First-principles data

Hf$_{7}$AlC$_{2}$N$_{2}$ in Pmm2, 12 GPa | DFT (PBEsol) | volume per atom 14.2 Å^3/atom